Relaxed structures from a DFT study of N on O's site near the interface of amorphous HfO2 on amorphous InGaZn4O7

They can include metastable forms and reference structures, such as a clean host or a free molecule. Learned potentials proposed many of the starting structures, and made any amorphous part.

A periodic cell (Ga22Hf80In22NO313Zn88, charge +3), relaxed in HSE06:
526
Lattice="11 11 0 -11 11 0 0 0 26.5684" pbc="T T T"
O -6.469 8.537 0.064
O 4.752 8.669 0.132
O 9.839 9.868 0.248
Zn 9.921 11.834 0.198
O 8.077 8.551 0.314
O -0.168 18.152 0.524
O 3.056 6.594 0.616
O 0.001 7.109 0.566
O 2.975 17.441 0.609
In 1.43 2.58 0.804
O -4.112 9.008 0.878
O -1.195 9.508 0.917
In 1.495 13.502 0.911
Zn -3.459 17.655 0.863
Zn -3.609 7.128 1.094
O -8.938 9.922 1.056
Zn 0.303 10.734 1.115
N 8.93 9.326 1.181
O -4.841 16.373 1.243
O -4.812 5.61 1.264
Zn -5.076 12.749 1.325
O 1.473 4.535 1.395
Zn -7.96 8.338 1.407
O 2.067 9.954 1.433
O 5.351 11.078 1.436
Zn 3.26 8.461 1.524
O -5.8 10.935 1.524
Zn 5.646 13.04 1.491
O 1.244 15.476 1.527
In -2.924 10.549 1.564
O -0.413 1.823 1.839
Zn 4.409 5.888 1.923
In 7.411 10.694 1.881
Zn 4.388 16.856 1.971
Zn -7.674 11.056 2.079
O -0.095 12.557 2.074
Zn -0.809 7.906 2.198
Zn 3.468 11.068 2.184
O -3.151 12.457 2.275
Zn -1.082 18.914 2.295
O -8.517 12.796 2.428
Zn -5.358 9.144 2.458
O 7.554 12.643 2.487
O 2.686 12.863 2.508
O -5.671 14.123 2.537
O 5.163 14.561 2.553
O -2.185 4.237 2.703
Zn -4.152 4.49 2.738
O -2.139 15.115 2.731
Zn -4.138 15.238 2.716
Ga -1.848 2.478 2.825
O -2.569 7.286 2.799
O -6.664 7.788 2.81
Ga -1.671 13.362 2.794
O -2.976 18.093 2.8
O 4.437 7.642 2.924
Zn 1.457 5.183 3.167
Zn 1.362 16.199 3.276
Zn 6.241 7.904 3.517
Zn 0.852 1.873 3.614
O 3.449 5.331 3.578
O -3.928 9.988 3.57
O -0.053 17.541 3.63
O 0.111 6.492 3.667
In -7.334 14.134 3.688
O 3.323 16.509 3.657
O 6.982 9.754 3.76
Zn 1.008 12.801 3.751
O -0.708 9.166 3.939
In 3.655 14.264 3.855
O -7.08 10.578 3.955
O 3.915 10.622 4.044
O -0.788 20.16 4.002
In -1.991 5.761 4.162
In -2.082 16.684 4.187
O 1.652 3.515 4.362
Zn -5.27 11.219 4.352
O -1.062 1.894 4.472
O 2.225 8.312 4.527
Zn -2.776 8.716 4.457
Zn 5.686 11.075 4.485
O -1.053 12.869 4.531
O 1.652 14.534 4.465
Ga 3.687 18.155 4.489
Ga 3.6 6.932 4.626
O -4.023 15.869 4.629
O 2.172 19.346 4.555
O -3.949 4.912 4.665
Zn -0.872 10.936 4.736
Ga 0.432 7.938 4.772
Zn 10.218 10.97 4.757
Ga 0.388 18.921 4.789
Zn 8.368 8.944 4.952
O -6.056 13.067 5.035
O 5.011 13.094 5.025
O -9.753 11.331 5.083
O 1.247 11.271 5.119
Ga -8.294 10.047 5.16
Ga 2.702 9.991 5.181
O 5.22 7.457 5.479
Zn -4.707 14.346 5.522
Zn 6.357 14.377 5.519
O -2.731 7.221 5.693
O -5.982 7.407 5.705
O -2.758 18.191 5.719
Zn 1.043 4.701 5.844
O -0.962 4.984 5.864
O -1.034 15.94 5.889
Zn 0.963 15.643 5.993
Zn -1.434 3.089 6.118
Zn -4.505 6.167 6.134
O -2.126 10.401 6.111
Zn -1.472 14.029 6.124
O 2.465 6.077 6.163
O 8.925 10.44 6.157
Zn -4.491 17.095 6.208
O 6.007 10.834 6.432
O -5.013 10.859 6.352
O 2.213 17.023 6.445
Ga 1.188 1.392 6.634
O 0.131 7.921 6.582
O 0.026 18.922 6.576
Ga 1.166 12.316 6.676
O -3.279 13.415 6.745
O 7.776 13.426 6.733
Zn 5.299 8.929 6.846
Zn -5.675 9.006 6.766
Zn -6.353 12.291 6.777
Zn 4.668 12.335 6.769
O 0.475 3.04 6.901
O 3.284 9.435 6.884
O -7.697 9.579 6.86
Ga -3.345 11.5 6.936
O -5.663 15.519 6.929
O 5.314 15.513 6.913
Ga 7.67 11.536 6.979
O 0.423 13.95 6.965
In -1.549 6.577 7.335
Zn -0.824 9.555 7.344
O 2.853 12.073 7.378
O -8.173 12.165 7.419
In -1.554 17.559 7.372
Zn 3.663 5.258 7.523
Zn 3.651 16.28 7.507
Zn -0.696 20.573 7.479
Zn 2.011 7.681 7.561
O 0.072 0.375 7.692
O 0.094 11.269 7.734
Zn 1.857 18.543 7.676
O -3.4 5.542 7.985
O -3.393 16.525 8.009
O -4.69 8.347 8.363
O 6.262 8.292 8.41
Ga 2.676 10.448 8.495
Ga -8.355 10.46 8.457
O -5.789 13.03 8.511
O 5.241 13.014 8.509
In -4.438 14.657 8.457
In 6.539 14.684 8.454
Zn 0.619 3.909 8.713
O -0.34 5.589 8.741
O -1.638 8.392 8.724
O -3.339 11.26 8.746
O -0.304 16.582 8.749
O 3.471 6.87 8.766
O 7.696 11.253 8.768
Zn 0.637 14.877 8.758
O -1.619 19.392 8.772
O 1.359 20.13 8.77
O 2.584 4.154 8.927
O 1.467 9.095 8.875
O 2.6 15.127 8.938
O 3.444 17.908 8.911
Zn 3.325 13.349 9.233
Zn -7.704 13.354 9.224
Ga 0.242 0.945 9.443
Zn -6.385 8.351 9.48
Ga 0.244 11.918 9.461
In -4.262 6.463 9.629
O -6.838 10.245 9.596
O 4.193 10.236 9.627
Zn -5.281 11.534 9.607
Zn 5.743 11.519 9.631
In -4.266 17.481 9.645
Zn 4.557 8.298 9.681
O -0.302 2.614 9.824
In 7.712 9.341 9.837
In -3.332 9.353 9.797
O -8.965 11.759 9.834
O 2.052 11.796 9.817
O -0.328 13.583 9.834
O 5.347 15.904 10.039
O -5.66 15.932 10.07
In -0.124 8.941 10.246
In 3.292 5.552 10.444
O -0.908 10.873 10.378
O 10.117 10.9 10.387
Zn -2.764 12.354 10.438
Zn 8.265 12.373 10.436
O -3.658 14.129 10.419
O 7.374 14.14 10.406
In -0.052 19.965 10.37
Ga -0.735 5.932 10.476
In 3.295 16.501 10.474
Ga -0.704 16.938 10.484
O -2.578 6.117 10.893
O -4.951 7.985 10.864
O 6.224 8.058 10.928
O -2.554 17.122 10.877
O 0.478 7.164 11.071
O -4.13 10.991 11.091
O 6.937 11.006 11.104
O -6.964 13.112 11.062
O 4.089 13.095 11.052
O 0.568 18.128 11.059
Zn -5.456 14.363 11.384
Zn 5.583 14.352 11.376
O -2.105 8.873 11.474
In -7.678 10.986 11.541
In 3.329 11.021 11.547
O -2.003 19.88 11.515
O 3.732 7.333 11.576
Zn -2.566 15.274 11.629
Zn -2.564 4.273 11.651
O -0.544 4.574 11.725
O -0.568 15.569 11.726
Zn -0.234 2.639 11.782
Zn -0.239 13.636 11.787
O -9.408 9.796 11.934
O 1.572 9.918 11.964
Zn 2.015 8.056 12.095
O 2.298 15.604 12.094
O 3.72 17.882 12.12
O 2.408 4.716 12.162
Zn -1.582 10.619 12.233
Zn 2.074 18.95 12.204
Zn 9.425 10.652 12.254
O -1.93 12.602 12.286
O 9.089 12.629 12.306
Zn -8.262 13.704 12.417
Zn 2.764 13.692 12.431
Zn -2.719 18.401 12.534
Zn -2.712 7.4 12.562
Ga -5.828 7.943 12.577
Ga 5.162 8.028 12.585
O -6.315 9.716 12.583
O 4.741 9.829 12.621
Zn -4.656 10.775 12.942
O 1.025 1.848 12.99
Zn 6.411 10.825 12.952
O 1.021 12.881 12.998
Zn 0.577 5.491 13.08
Zn 0.571 16.449 13.09
O -5.86 14.998 13.206
O 5.158 15.019 13.172
O 6.511 7.017 13.404
O -4.467 7.04 13.45
O -7.268 11.917 13.471
O 3.706 12.008 13.463
O -2.808 4.128 13.576
O -2.812 15.1 13.556
Zn 3.508 16.157 13.601
O 1.443 7.172 13.713
Zn -9.941 10.864 13.72
Zn 1.022 10.904 13.702
Zn 3.49 4.974 13.812
O -4.473 12.607 13.797
O 6.57 12.638 13.797
Ga -2.748 13.27 13.846
O 1.382 18.131 13.805
O -1.437 6.684 13.878
O -0.823 9.987 13.877
Ga 8.293 13.301 13.884
O -1.472 17.673 13.893
O -0.785 20.998 13.892
Zn -4.51 5.096 14.002
Zn -4.494 16.085 13.954
Zn -0.243 8.149 14.291
O -3.881 9.601 14.31
O 7.189 9.58 14.265
Zn -0.266 19.129 14.335
O 2.931 3.145 14.436
O 2.974 14.248 14.451
O -0.058 4.305 14.642
O 4.494 8.162 14.621
Zn -6.934 10.244 14.626
Zn 4.062 10.313 14.592
Hf -6.198 13.192 14.712
Hf 4.826 13.262 14.669
O -0.062 15.289 14.664
O -6.504 8.224 14.779
O -8.831 9.725 14.928
O 2.192 9.769 14.903
Hf 1.088 2.686 15.006
Hf 1.15 13.716 14.994
O -1.738 12.516 15.177
O 9.354 12.568 15.194
Hf -1.72 5.285 15.349
Hf 2.565 7.741 15.382
Hf -2.295 10.332 15.374
Hf 8.747 10.332 15.373
Hf -1.716 16.271 15.357
O 3.132 16.774 15.422
O 3.038 5.767 15.507
Hf 6.515 7.845 15.484
Hf 2.563 18.715 15.467
O -3.738 5.914 15.638
Hf -4.535 7.85 15.58
O 0.946 11.886 15.612
O -3.73 16.896 15.601
O -10.011 11.863 15.653
O 4.775 11.708 16.007
O -5.926 14.775 16.046
O 5.152 14.784 16.032
O 0.629 7.962 16.11
O -2.561 8.362 16.126
O -6.243 11.672 16.057
O -2.528 19.347 16.099
O -2.811 14.771 16.232
O 0.623 18.949 16.18
O -2.786 3.786 16.252
O 7.539 11.493 16.512
O -0.769 10.011 16.61
O -3.487 11.452 16.58
O -0.765 21.007 16.636
O 1.801 3.307 16.825
O 1.843 14.304 16.829
O 5.851 9.117 16.936
Hf -9.703 10.281 16.901
Hf 1.292 10.284 16.85
O 5.383 6.573 16.973
O -1.171 6.042 17.133
O -5.627 6.565 17.064
O -5.163 9.081 17.093
Hf 3.422 15.592 17.053
Hf 3.342 4.64 17.183
O -8.143 8.765 17.247
O 2.889 8.752 17.169
Hf -2.266 13.054 17.198
Hf 8.735 13.086 17.226
O -1.203 17.031 17.171
Hf -4.431 15.697 17.323
Hf -4.392 4.738 17.399
Hf -0.925 8.054 17.424
Hf -0.926 19.049 17.463
Hf 5.858 11.074 17.636
Hf -5.176 11.034 17.709
O -0.742 14.48 18.015
O -0.754 3.527 18.102
Hf 4.48 7.933 18.134
O 1.942 11.679 18.084
O -9.07 11.658 18.186
O 2.96 17.171 18.234
O -0.836 1.049 18.291
Hf -6.585 7.896 18.27
O -0.86 12.024 18.301
O -3.742 13.856 18.321
O 7.24 13.861 18.328
O 2.991 6.234 18.384
Hf 0.9 2.306 18.519
Hf 0.916 13.284 18.514
O 4.884 15.241 18.497
O -6.111 15.267 18.488
O 0.329 9.366 18.623
O 0.263 20.443 18.686
O -3.29 5.821 18.77
O -3.359 16.816 18.77
O -2.223 8.646 18.924
O 4.763 9.868 18.942
O -2.305 19.68 18.879
O -6.373 9.882 19.028
O -3.522 11.225 19.035
O 7.527 11.287 18.968
O 2.334 3.802 19.204
Hf -1.422 5.127 19.207
O -5.898 12.466 19.234
O 5.111 12.466 19.215
O 2.322 14.755 19.234
Hf -1.486 16.001 19.166
O 0.319 6.813 19.365
O 0.435 17.947 19.382
Hf 9.394 10.603 19.549
Hf -1.627 10.578 19.563
O -5.307 7.436 19.838
O 5.582 7.366 19.78
Hf 1.912 16.681 19.997
Hf 1.847 5.651 20.132
Hf -6.784 14.216 20.059
Hf 4.179 14.204 20.084
Hf -3.356 18.55 20.137
Hf -3.302 7.675 20.304
Hf -3.796 12.934 20.29
Hf 7.197 12.961 20.274
Hf 1.137 19.759 20.341
O -2.386 3.645 20.39
Hf 1.072 8.743 20.352
O -2.358 14.6 20.383
O 2.923 18.605 20.412
O 0.591 2.079 20.532
O 0.643 12.958 20.526
O 2.428 10.258 20.586
Hf -6.649 10.944 20.643
Hf 4.384 10.938 20.55
O 2.713 7.522 20.729
O -0.047 15.623 20.661
O -0.073 4.676 20.798
O -2.012 12.091 20.829
O 8.978 12.113 20.836
O -1.882 17.442 20.792
O -1.981 6.401 20.965
O -8.58 10.239 21.048
O -5.07 14.41 21.048
O -0.097 10.311 21.051
O 5.888 14.347 21.14
O -0.055 21.416 21.057
O 3.576 4.937 21.224
O 3.348 12.625 21.197
O -7.65 12.683 21.166
O 3.583 15.985 21.16
O -2.591 9.507 21.304
O 8.426 9.491 21.284
O -4.845 11.501 21.439
O 6.206 11.464 21.417
Hf -1.058 2.759 21.584
Hf 4.684 7.327 21.637
Hf -0.983 13.666 21.571
Hf -6.259 7.406 21.659
O 4.798 9.383 21.827
Hf 1.599 11.681 21.843
Hf -9.413 11.906 21.883
O 6.762 7.858 22.025
O -6.236 9.42 21.966
O 0.033 7.941 22.071
O 0.155 19.173 22.073
O -4.231 7.996 22.168
O 1.384 16.993 22.212
Hf -0.753 16.781 22.34
O 1.447 5.853 22.39
Hf -0.737 5.903 22.49
O -5.154 5.887 22.551
Hf 6.721 9.897 22.569
O -3.146 13.46 22.639
O 5.662 5.847 22.698
Hf -4.339 10.041 22.729
O 7.907 13.546 22.702
Hf 9.892 9.938 22.771
O 1.835 3.026 22.935
Hf -1.059 9.837 22.864
O -0.141 12.173 22.947
Hf -4.407 15.03 22.886
Hf 6.542 15.089 22.946
O -0.207 1.147 22.989
O 1.606 9.755 23.036
O 1.736 14.358 23.048
Hf 2.96 15.792 23.103
O -2.793 16.482 23.117
Hf 2.988 4.577 23.159
O -0.755 14.936 23.179
O -0.636 3.89 23.26
O 3.528 18.106 23.271
O 3.64 7.377 23.378
Hf 1.633 7.71 23.447
O -2.645 5.462 23.454
O 8.278 10.902 23.538
O -2.65 10.861 23.595
O -6.336 14.415 23.576
O 4.606 14.592 23.645
Hf 1.423 18.59 23.591
O -2.046 8.207 23.767
O -8.703 11.588 23.841
O 2.343 12.04 23.804
O -2.252 19.334 23.775
Hf -3.902 17.98 23.972
Hf -3.81 7.08 24.07
O -5.237 11.531 24.207
O 5.709 11.784 24.274
O 6.094 8.945 24.388
O -0.156 17.635 24.359
O 0.14 20.381 24.435
Hf 0.551 2.467 24.48
O 0.084 6.732 24.53
O -4.816 8.884 24.496
Hf 0.503 13.524 24.519
Hf -3.185 12.537 24.635
Hf 7.671 12.524 24.568
O 2.604 5.666 24.85
O -0.188 9.684 24.789
Hf -6.928 12.788 24.758
Hf 3.973 13.02 24.842
O 2.284 16.802 24.832
Zn -1.835 4.171 24.925
O -3.781 14.613 24.882
Hf 1.837 10.463 25.019
O 7.206 14.582 24.952
Zn -1.909 15.421 24.983
O -5.362 6.101 25.144
O -1.44 13.132 25.128
O 2.428 19.514 25.067
O -1.517 2.042 25.286
O 5.676 6.179 25.268
O 2.259 8.463 25.269
Hf -7.056 7.112 25.43
O 2.418 2.836 25.489
Hf 4.015 7.261 25.468
Hf -1.262 19.053 25.536
Hf -9.085 10.384 25.613
O -2.601 17.393 25.624
Hf -1.084 8.093 25.671
O 3.686 11.109 25.748
O 2.344 13.99 25.655
O -0.059 15.168 25.746
O 0.052 4.104 25.756
O -2.751 6.992 25.9
Hf 5.562 10.349 25.877
O -7.222 11.077 25.867
Hf -5.341 10.164 26.048
O 0.746 1.005 26.057
O 0.847 11.901 26.101
Zn -5.129 15.337 26.141
Zn 5.964 15.46 26.229
O 7.345 11.336 26.302
O -3.689 11.439 26.319
O -5.876 13.542 26.257
Hf 1.185 5.708 26.35
O 5.044 13.727 26.369
Hf 1.029 16.643 26.49
